DFT results

Mg$_6$NiO$_8$ (No. 225), In dopant on a Ni site | r2SCAN, against HSE06's band edges | defect acceptor level above the valence band edge 1.37 eV | ionisation energy of the defect's deepest level with respect to the closer band edge 1.37 eV | defect emission peak energy 1.31 eV | classical energy barrier to non-radiative capture at the defect 0.84 eV